## gaseous ScHEt2, name: diethylhydridoscandium
binary-encounter-Bethe (BEB) theory on G0W0 levels//ωB97X-D3(BJ) results
remark: not checked against measurements
total electron-impact ionization cross section at 70 eV: 17.4 Å²
total electron-impact ionization cross section at 100 eV: 16.7 Å²
total electron-impact ionization cross section at 200 eV: 13.0 Å²
total electron-impact ionization cross section at 500 eV: 7.49 Å²
total electron-impact ionization cross section at 1000 eV: 4.51 Å²

## gaseous HfF(NMe2)3, name: tris(dimethylamido)fluorohafnium
binary-encounter-Bethe (BEB) theory on G0W0 levels//ωB97X-D3(BJ) results
remark: not checked against measurements
total electron-impact ionization cross section at 70 eV: 31.6 Å²
total electron-impact ionization cross section at 100 eV: 30.9 Å²
total electron-impact ionization cross section at 200 eV: 24.8 Å²
total electron-impact ionization cross section at 500 eV: 14.7 Å²
total electron-impact ionization cross section at 1000 eV: 8.92 Å²

## gaseous Pt(OH), name: hydroxoplatinum
binary-encounter-Bethe (BEB) theory on G0W0 levels//ωB97X-D3(BJ) results
remark: not checked against measurements
total electron-impact ionization cross section at 70 eV: 9.81 Å²
total electron-impact ionization cross section at 100 eV: 9.61 Å²
total electron-impact ionization cross section at 200 eV: 7.84 Å²
total electron-impact ionization cross section at 500 eV: 4.74 Å²
total electron-impact ionization cross section at 1000 eV: 2.91 Å²

## gaseous GeCpMe3, name: (cyclopentadienyl)trimethylgermane
binary-encounter-Bethe (BEB) theory on G0W0 levels//ωB97X-D3(BJ) results
remark: not checked against measurements
total electron-impact ionization cross section at 70 eV: 26.0 Å²
total electron-impact ionization cross section at 100 eV: 24.9 Å²
total electron-impact ionization cross section at 200 eV: 19.3 Å²
total electron-impact ionization cross section at 500 eV: 11.1 Å²
total electron-impact ionization cross section at 1000 eV: 6.65 Å²